First-principles data

Ga_Al substitutional defect near the Al2O3/Al0.25Ga0.75N(0001) interface, amorphous Al2O3 on Al0.25Ga0.75N(0001) (Ga face), interface no. 1, 4.8 Å from the interface into the Al2O3, site with 4 O nearest neighbours by r2SCAN (remark: one site in one model; shallow levels aren't counted) -> stable charge state for E_F from E_V to E_C in Al0.25Ga0.75N 0.00 e
an Al dangling bond (backed by three N) with Zn in place of the Al near the interface of Si3N4 on the polar faces of Al0.25Ga0.75N, 0.7 Å into the Al0.25Ga0.75N from interface 1, the metal face, (0001), of Al0.25Ga0.75N against Si3N4 by TASK (remark: one site in one model; shallow levels aren't counted) -> stable charge state for E_F from E_V to E_C in Al0.25Ga0.75N 0.00 e